DFT results

compound; functional; excess energy over the binary phases [meV per atom]
doped Ga3InP4 (3e16 cm⁻³, 1.4 µm thick); PBEsol; 21.0
1 µm of InP, doped to 3e16 cm⁻³; PBEsol; 0.0
Al3GaAs4 (1.15 µm, 1e15 cm⁻³ doping); PBEsol; 3.2
AlAs (1.2 µm, 2e15 cm⁻³ doping); PBEsol; 0.0
10 µm of 3C-SiC, doped to 2e16 cm⁻³; PBEsol; 0.0
zb-Al3GaN4 layer (thickness d = 30 µm, doping N = 2 × 10¹⁵ cm⁻³); PBEsol; 19.3
20-micron film of 2H GaN doped to a level of 4 x 10^15 per cm³; PBEsol; 0.0
9-micron film of 2H AlN doped to a level of 2 x 10^15 per cm³; PBEsol; 0.0
(GeSi)(Si) (1.38 µm, 2e15 cm⁻³ doping); PBEsol; 7.9
GaIn3As2P2 (0.8 µm, 1e15 cm⁻³ doping); PBEsol; 31.2
AlInAs2 (0.5 µm, 1e15 cm⁻³ doping); PBEsol; 10.8
0.8 µm of Ga4AsP3, doped to 1e15 cm⁻³; PBEsol; 6.5
20 µm of 3C-AlGaN2, doped to 2e15 cm⁻³; PBEsol; 16.0
Al3InP4 (1.25 µm, 1e15 cm⁻³ doping); PBEsol; 8.6
20 µm of 3C-C, doped to 2.8e16 cm⁻³; PBEsol; 0.0
AlP (1.1 µm, 1e15 cm⁻³ doping); PBEsol; 0.0
20-µm-thick 4H-BP layer with a doping concentration of 6.83 × 10¹⁵ cm⁻³; PBEsol; 2.0
Ga2AsSb structure under an imposed strain of −1.2%; PBEsol; 31.5
Al3InAs4 (0.7 µm, 1e15 cm⁻³ doping); PBEsol; 8.6
GeSi (1.5 µm, 1e15 cm⁻³ doping); PBEsol; 14.4
5 µm of 2H-AlGaN2, doped to 1.2e16 cm⁻³; PBEsol; 7.9
doped In4AsP3 (3e16 cm⁻³, 1.06 µm thick); PBEsol; 4.5
10-micron film of 2H AlGa3N4 doped to a level of 7 x 10^15 per cm³; PBEsol; 4.1
GaSb structure under an imposed strain of +1.2%; PBEsol; 0.0
InAs structure under an imposed strain of +0.5%; PBEsol; 0.0
AlSb (1.5 µm, 1e15 cm⁻³ doping); PBEsol; 0.0
0.7 µm of Al3InAsP3, doped to 1e15 cm⁻³; PBEsol; 38.2
doped Al4As3Sb (3e16 cm⁻³, 1.4 µm thick); PBEsol; 27.3
20 µm of 3C-GaP, doped to 5e15 cm⁻³; PBEsol; 0.0
Ga4As3Sb at +1% strain; PBEsol; 25.4
10-µm-thick 4H-BN layer with a doping concentration of 2 × 10¹⁵ cm⁻³; PBEsol; 6.9
Al4AsSb3 (1.4 µm, 1e15 cm⁻³ doping); PBEsol; 23.0